Simulation summary

crystal	space group	system	theory	remark	formation energy change ΔE$_{form}$ of the defect in charge state 0 for a -1.5% hydrostatic change in cell volume [meV]	formation energy change ΔE$_{form}$ of the defect in charge state 0 for a +1.5% hydrostatic change in cell volume [meV]	E$_{form}$(ε$_{biax}$ = -2%) − E$_{form}$(ε$_{biax}$ = 0), (001) plane, q = 0 [meV]	E$_{form}$(ε$_{biax}$ = +2%) − E$_{form}$(ε$_{biax}$ = 0), (001) plane, q = 0 [meV]	formation energy at -1% strain under [100] uniaxial stress relative to the unstrained crystal, charge state 0, energetically most favourable orientation [meV]	formation energy at +1% strain under [100] uniaxial stress relative to the unstrained crystal, charge state 0, energetically most favourable orientation [meV]
alpha-Al2O3	R-3c	C on O's site next to C on O's site, in its lowest form at each charge	DFT-HSE06	the supercell may bias an open shell's anisotropy; not checked against measurements	213	-214	595	-601	62	-136